DFT results

According to SevenNet-l3i5 (machine-learned potential), hexagonal Mg<sub>4</sub>IrPdGe<sub>2</sub> (No. 187) has an elastic stiffness constant C<sub>44</sub> of 20.01 GPa and a Poisson's ratio from the Hill-averaged bulk and shear moduli of 0.376.
At the PET-OMat-S (machine-learned potential) level, Ga2BP3 (P3m1) shows an elastic stiffness constant C<sub>44</sub> of 54.56 GPa, a Poisson's ratio from the Hill-averaged bulk and shear moduli of 0.238, a H<sub>V</sub> (empirical estimate) of 9.001 GPa, a polycrystalline P-wave velocity of 6.749 km s⁻¹, a transverse wave speed c<sub>T</sub> in a polycrystalline solid of 3.955 km s⁻¹ and a Debye temperature (elastic) of 501.3 K.
According to MACE-MPA-0 (machine-learned potential), tetragonal Mn<sub>2</sub>Au<sub>3</sub>Al (No. 99) has an elastic stiffness constant C<sub>44</sub> of 42.81 GPa and a Poisson's ratio from the Hill-averaged bulk and shear moduli of 0.382.
At the SevenNet-0 (machine-learned potential) level, rhombohedral Y<sub>2</sub>NO (No. 166) shows an elastic stiffness constant C<sub>44</sub> of 86.27 GPa, a Poisson's ratio from the Hill-averaged bulk and shear moduli of 0.291, a polycrystalline P-wave velocity of 6.625 km s⁻¹, a transverse wave speed c<sub>T</sub> in a polycrystalline solid of 3.598 km s⁻¹ and a Debye temperature (elastic) of 490.6 K.
According to PET-OMat-S (machine-learned potential), rhombohedral Si<sub>7</sub>C<sub>4</sub>Ge<sub>3</sub> (No. 146) has an elastic stiffness constant C<sub>44</sub> of 83.50 GPa, a Poisson's ratio from the Hill-averaged bulk and shear moduli of 0.196 and a H<sub>V</sub> (empirical estimate) of 14.49 GPa.
At the PET-OMat-S (machine-learned potential) level, tetragonal HfPtNiZn (No. 119) shows an elastic stiffness constant C<sub>44</sub> of 77.47 GPa and a Poisson's ratio from the Hill-averaged bulk and shear moduli of 0.394.
According to MACE-MPA-0 (machine-learned potential), Mg2RhSi (P63/mmc) has an elastic stiffness constant C<sub>44</sub> of 65.98 GPa, a Poisson's ratio from the Hill-averaged bulk and shear moduli of 0.245, a polycrystalline P-wave velocity of 6.363 km s⁻¹, a transverse wave speed c<sub>T</sub> in a polycrystalline solid of 3.699 km s⁻¹ and a Debye temperature (elastic) of 476.2 K.
At the HSE06 level, rhombohedral Ba<sub>2</sub>AgO<sub>2</sub>F (No. 166) shows an elastic stiffness constant C<sub>44</sub> of 12.11 GPa, a Poisson's ratio from the Hill-averaged bulk and shear moduli of 0.372, a polycrystalline P-wave velocity of 3.550 km s⁻¹, a transverse wave speed c<sub>T</sub> in a polycrystalline solid of 1.604 km s⁻¹ and a Debye temperature (elastic) of 189.8 K.
According to r2SCAN, tetragonal CdZn<sub>3</sub>Se<sub>4</sub> (No. 121) has an elastic stiffness constant C<sub>44</sub> of 35.58 GPa, a Poisson's ratio from the Hill-averaged bulk and shear moduli of 0.318, a polycrystalline P-wave velocity of 4.220 km s⁻¹, a transverse wave speed c<sub>T</sub> in a polycrystalline solid of 2.180 km s⁻¹ and a Debye temperature (elastic) of 251.9 K.
According to SevenNet-0 (machine-learned potential), tetragonal TaMn<sub>2</sub>Ge (No. 123) (remark: doubtful: it relaxed to a cell whose proportions differ from the given one's by over 8%) has an elastic stiffness constant C<sub>44</sub> of 89.86 GPa and a Poisson's ratio from the Hill-averaged bulk and shear moduli of 0.390.
At the PET-OMat-S (machine-learned potential) level, tetragonal Hf<sub>2</sub>Pt<sub>2</sub>InSb (No. 122) shows an elastic stiffness constant C<sub>44</sub> of 68.54 GPa, a Poisson's ratio from the Hill-averaged bulk and shear moduli of 0.292, a polycrystalline P-wave velocity of 4.098 km s⁻¹, a transverse wave speed c<sub>T</sub> in a polycrystalline solid of 2.220 km s⁻¹ and a Debye temperature (elastic) of 264.8 K.
According to MACE-MPA-0 (machine-learned potential), tetragonal Ta<sub>2</sub>Nb (No. 139) has an elastic stiffness constant C<sub>44</sub> of 21.29 GPa, a Poisson's ratio from the Hill-averaged bulk and shear moduli of 0.430, a polycrystalline P-wave velocity of 4.004 km s⁻¹, a transverse wave speed c<sub>T</sub> in a polycrystalline solid of 1.404 km s⁻¹ and a Debye temperature (elastic) of 180.3 K.